First-principles data

RhIr5Hf6 (P-1) was studied in MS-B86bl, where its electronic DOS in a window of about ±0.4 eV centered on the Fermi energy equals 0.461 states/eV per atom.

In3La4 (R-3) was studied in r2SCAN meta-GGA, where its electronic DOS in a window of about ±0.4 eV centered on the Fermi energy equals 0.940 states/eV per atom.

Within GAM, the point defect Ni_Cd in chalcopyrite cadmium germanium diarsenide (1 in 8) (remark: doubtful: the moment doesn't fit the electron count, so bands are partly filled on this k-mesh) is found to have a total spin magnetic moment of the cell of 1.185 Bohr magnetons and a maximum local spin moment of 0.576 Bohr magnetons.

AgSi2As3 (Cc) was studied in PET-MAD-S 1.6 (machine-learned potential), where its formation energy per atom equals -0.02 eV atom⁻¹.

InSn3Se4 (P4/mmm) was studied in r2SCAN meta-GGA, where its formation energy per atom equals -0.43 eV atom⁻¹.

Sc2Ge3Te6 (Cm) was studied in HSE06 hybrid DFT, where its electronic DOS in a window of about ±0.4 eV centered on the Fermi energy equals 0.151 states/eV per atom.

Within GGA-PBEsol, V6AlSn (Pm-3) is found to have a volume of 14.1 A^3/atom.

A neutral Zn vacancy (site 3 of 3) in Zn6S2Se3Te (P-4m2) (24-atom cell) was studied in WC (remark: doubtful: the moment doesn't fit the electron count, so bands are partly filled on this k-mesh), where its total spin magnetic moment of the cell equals 0.512 Bohr magnetons and its maximum local spin moment equals 0.210 Bohr magnetons.